Calculated properties

Formula & Space group & System & Theory & Remark & Result \\
\hline
bare ruthenium(0001) & - & full inhibitor layer of butanethiol (bound by BuSH → C4H9S* + ½ H2), 1.57 nm² cell, 5.7 molecules per nm² & r2SCAN+rVV10 & - & average length of the S–Ru bonds anchoring the molecules to the surface 2.37 Å; mean Q$_{Bader}$ of a molecule's largest adsorbed fragment -0.35 e; inhibitor-induced change in the dipole moment of the cell, relative to the uninhibited surface, positive if its positive end points away from the surface 1.94 e Å \\
HfZrO4 & P21 & interstitial C, an ordered alloy, with the pure elements as reservoirs & HSE06 & a lower state may be missing; not checked against measurements & formation energy for E$_{F}$ in the middle of the band gap 5.12 eV; lowest-formation-energy charge state at midgap 2 e; formation energy (charge +4, Fermi level at VBM) -6.13 eV; formation energy (charge +2, Fermi level at VBM) -0.63 eV; formation energy (charge +1, Fermi level at VBM) 2.73 eV; formation energy (charge 0, Fermi level at VBM) 6.16 eV \\
COS adsorbed on the hydroxylated α-Al$_{2}$O$_{3}$ (0001) surface (15.3 bridging OH nm⁻²) & - & coverage 0.73 per nm², intact & r2SCAN+rVV10 & - & closest H···S hydrogen-bonding contact, surface O-H as donor 2.65 Å; maximum adsorption-induced S–C bond length change 0.004 Å; maximum adsorption-induced C–O bond length change -0.002 Å \\
gas-phase dissociation CoCl2(NHMe2) → CoCl2 + HNMe2 & - & - & PBE0-D3(BJ)//ωB97X-D3(BJ) & not checked against measurements & bond dissociation energy at 0 K 1.33 eV \\
a-In–Ga–Zn–O with cation ratio In:Ga:Zn = 4:2:3 & - & O atom (bonded to 3 In; 3.03 Å from the defect) at interstitial H (charge -1; as H on metal; nearest metals Zn at 1.6 Å, In at 2.1 Å, In at 2.9 Å, In at 3.0 Å and In at 3.1 Å) & r2SCAN & such values missed their lab check; a learned potential made the glass; usually not the lowest form at this charge & ¹⁷O C_Q 3.59 MHz; asymmetry parameter of the nuclear quadrupole interaction 0.48 \\
SiO$_{2}$ on (001)-oriented Si$_{0.75}$Ge$_{0.25}$ strained to match the silicon lattice & - & Si atom (bonded to 3 O at 1.64 to 1.66 Å and 1 Si at 2.51 Å; 1.3 Å from the defect's centre; 3.7 Å into the amorphous SiO2 from the interface) at an O vacancy (charge 0; 4.5 Å into the amorphous SiO2 from the interface) in a stack & r2SCAN ΔSCF on HSE06 geometries & atoms' shifts narrowly missed their lab check; one small model of the interface; the alloy is an ordered stand-in; the frozen core made Si's shifts 12% too large in test molecules & Si 2p core-level shift relative to the same atom in the defect-free structure -0.62 eV \\
diamond cubic silicon & Fd$\bar{3}$m, No. 227 & Au–N defect pair (Au$_{\mathrm{Si}}$–N$_{\mathrm{Si}}$), charge -1, spin 1/2, about Cs symmetry, nucleus: N with 3 Si at 1.84 Å, part of the defect, 3.07 Å from the atom with the most spin & r2SCAN on HSE06 geometries & - & ¹⁴N quadrupole coupling constant e²qQ/h -3.12 MHz; net spin within the atom's Voronoi cell 0.007 electrons \\
OH-terminated amorphous SiO$_{2}$ (4.1 OH nm⁻²) & - & reaction O-H* + GeH4 → O-GeH3* + H2, 1.45 nm² cell & HSE06-D3(BJ)//r2SCAN+rVV10 & r2SCAN+rVV10 missed its lab check on barriers; one patch of a glass that a learned potential made; the adsorbed and transition states count from slightly different forms of the surface; the slab has a lower form & activation barrier from the adsorbed state 1.82 eV \\
clean amorphous InGaZnO$_{4}$ surface & - & C atom (bonded to H, 2 C and Pt, and to Zn of the surface) of intact adsorbed Pt(MeCp)Me3, coverage 0.86 per nm² & r2SCAN ΔSCF on r2SCAN+rVV10 geometries & not checked against measurements; one small patch, and a learned potential made the glass & core-level C 1s binding-energy shift (relative to C bonded to H, 2 C and Pt in gaseous Pt(MeCp)Me3, 1.41, 1.43 and 2.33 Å from its heavy neighbours) 0.55 eV; initial-state part of the C 1s shift (relative to C bonded to H, 2 C and Pt in gaseous Pt(MeCp)Me3, 1.41, 1.43 and 2.33 Å from its heavy neighbours) 1.61 eV; final-state (screening) part of the C 1s shift (relative to C bonded to H, 2 C and Pt in gaseous Pt(MeCp)Me3, 1.41, 1.43 and 2.33 Å from its heavy neighbours) -1.06 eV \\
bare TiN(100) substrate compared with an amorphous Si$_{3}$N$_{4}$ substrate exposing 4.3 NH$_{2}$ and 4.3 NH sites per nm² & - & initial uptake of tricarbonyl(trimethylenemethane)ruthenium after the inhibitor hexafluoroacetylacetone (enol) (100 Pa; a full layer wherever it stays), precursor at 10 Pa & transition-state theory on optB88-vdW//r2SCAN+rVV10 (no better than guessing on published processes) & r2SCAN+rVV10 missed its lab check on sticking probabilities; first steps on ideal surfaces, not a film's selectivity; one patch of a glass that a learned potential made; the slab has a lower form; this approach missed its lab check on selectivity; uptake on Si3N4 may be too low; uptake on TiN(100) may be too low & log₁₀(r(TiN(100))/r(Si$_{3}$N$_{4}$)), T = 150 °C -24.9; log₁₀(r(TiN(100))/r(Si$_{3}$N$_{4}$)), T = 250 °C -20.6; log₁₀(r(TiN(100))/r(Si$_{3}$N$_{4}$)), T = 350 °C -17.6 \\
freestanding (100)-oriented HfO$_{2}$ thin film 6 cation layers thick, cut from the ferroelectric orthorhombic Pca2_1 phase & - & polar axis c, with 1 × (O added as a peroxide) on each face per 25 Å² cell & HSE06 on r2SCAN+rVV10 geometries & not checked against measurements; the k-mesh can miss a band edge & electron affinity from the bulk CBM, averaged over both surfaces 2.44 eV \\
surface step SiH$_{3}$F(ads) → SiH$_{3}$(ads) + F(ads) on CsCl-structured RuSi(110) with mixed Ru/Si termination & - & - & r2SCAN+rVV10//rev-vdW-DF2 & not checked against measurements & ΔE$_{rxn}$ (species adsorbed separately) 0.78 eV \\